Computed values

compound; space group; system; theory; r2SCAN-calculated critical temperature for superconductivity at a hole doping level of 0.1 per atom [K]; superconducting critical temperature T_c at a hole doping of 0.1 per atom (anisotropic theory, r2SCAN) [K]; EPC constant λ at a p-type doping level of 0.1 holes/atom (r2SCAN); r2SCAN logarithmically averaged phonon energy ħω_log at a doping of 0.1 holes per atom [meV]
cubic PbCa₃Te₄; Pm3̄m, No. 221; carriers: holes, per-atom: 0.1; r2SCAN; 1.3; 2.9; 0.54; 7.6
tetragonal TaCuAg₂Te₄; P4̄2m, No. 111; carriers: holes, per-atom: 0.1; r2SCAN; 0.1; 0.1; 0.35; 7.3
rhombohedral BiLi₂SbSe₂S₂; R3̄m, No. 166; carriers: holes, per-atom: 0.1; r2SCAN; 13.8; 15.4; 1.74; 8.1
tetragonal MgSb₂; I4₁22, No. 98; carriers: holes, per-atom: 0.1; r2SCAN; 8.6; 8.8; 1.25; 7.4
cubic WHfCu₆Te₈; F4̄3m, No. 216; carriers: holes, per-atom: 0.1; r2SCAN; 2.6; 3.0; 0.62; 9.8
rhombohedral MoTeSe; R3m, No. 160; carriers: holes, per-atom: 0.1; r2SCAN; 6.0; 7.2; 0.74; 13.6
tetragonal In₂AgLiSe₄; I4̄, No. 82; carriers: holes, per-atom: 0.1; r2SCAN; 0.8; 0.8; 0.54; 5.4
rhombohedral BiLi₂SbSe₄; R3̄m, No. 166; carriers: holes, per-atom: 0.1; r2SCAN; 14.1; 15.0; 2.43; 5.7
rhombohedral AlBPN; R3m, No. 160; carriers: holes, per-atom: 0.1; r2SCAN; 3.6; 3.5; 0.45; 45.7
Mo4Te5Se3; R3m; carriers: holes, per-atom: 0.1; r2SCAN; 6.8; 7.9; 0.82; 12.4
cubic TaAg₃Se₄; P4̄3m, No. 215; carriers: holes, per-atom: 0.1; r2SCAN; 0.1; 0.1; 0.35; 5.9
cubic magnesium telluride; Fm3̄m, No. 225; carriers: holes, per-atom: 0.1; r2SCAN; 0.9; 0.9; 0.47; 9.8
Bi2S3; P63mc; carriers: holes, per-atom: 0.1; r2SCAN; 4.6; 5.0; 0.73; 11.0
trigonal tin(IV) selenide; P3̄m1, No. 164; carriers: holes, per-atom: 0.1; r2SCAN; 0.4; 0.4; 0.45; 6.0
zinc blende beryllium telluride; -; carriers: holes, per-atom: 0.1; r2SCAN; 0.7; 0.6; 0.40; 21.6
monoclinic Ag₂Tl₂TeS; P2₁/m, No. 11; carriers: holes, per-atom: 0.1; r2SCAN; 1.7; 1.7; 0.68; 4.9